Computed values

[r2SCAN on r2SCAN+rVV10 geometries] Cu(100) (clean surface), surface Cu atom (bonded to 8 Cu, and to F of the adsorbate; 0.1 Å above the adsorbate-free surface's top heavy atom; one of 4 alike) beside reacted F2 (split into 2 × F (on Cu)), coverage 0.99 per nm² (remark: other products may be lower): Bader charge of Cu (ground state) = 0.25 e, Bader charge of Cu (with the core hole, counting its charge) = 0.73 e